First-principles data

TiSiO4 [Cmmm], -3% biaxial strain in the (001) plane | B3LYP | computed energy band gap 3.13 eV
RbLaS2 [R-3m], +2.4% biaxial (10-10) strain at constant perpendicular cell length | DFT (PBEsol) | static dielectric constant ε0 13.9
calcite-type FeCO3, -1.6% equibiaxial strain in (0001) | DFT (PBEsol) | lattice constant a 4.600 angstrom | unit-cell parameter c 15.19 angstrom | density ρ 4.147 g/cc | average nearest-neighbor distance 1.452 angstrom | shortest Fe–neighbor distance in the first coordination shell 2.093 angstrom | distance from Fe to its farthest first-shell neighbor 2.093 angstrom [observed: unstrained FeCO3 (siderite, R-3c): a = 4.689, c = 15.373 Å, density = 3.94 g/cm³]
Sr2LaTaAs4 [C2/m], -0.5% [010] uniaxial strain | PET-MAD-S 1.6 (machine-learned potential) | atomic volume 26.3 Å³ per atom
Ge3Sn [P-4m2] | DFT (PBE) | G_VRH 34.42 GPa | Young's modulus (Voigt–Reuss–Hill average) 84.59 GPa | C11 101.8 GPa | C12 18.40 GPa | C13 35.27 GPa | C33 86.38 GPa
IrNiSi [P6_3/mmc] | DFT (LDA) | total DOS at the Fermi energy 0.561 states/eV per atom
ordered Ta0.5Nb0.5C [C2/m] | DFT (r2SCAN) | ⟨d⟩ from the Nb site to its 6 NNs 2.245 angstrom
MnFeNi2 [Imm2], -0.5% equibiaxial strain in (100) | PET-OMat-S (machine-learned potential) | atomic volume 11.0 Å³ per atom
ZrTiO4 [P2/c], +2.4% biaxial strain in the (001) plane | rigid-ion Morse (force field) | atomic volume 13.1 Å³ per atom
ordered Ni2Ge0.5Si0.5 [P-6m2], under 9 GPa pressure | PET-OMat-S (machine-learned potential) | atomic volume 10.9 Å³ per atom
Gd3AlC [Pm-3m], +1% biaxial strain in the (001) plane | CHGNet 0.3.0 (machine-learned potential) | strain energy 1.698 meV per atom | direction-averaged in-plane stress σip (positive for tension) 1.055 GPa
Li2PtSb [F-43m] | MACE-MPA-0 (machine-learned potential) | atomic volume 15.9 Å³ per atom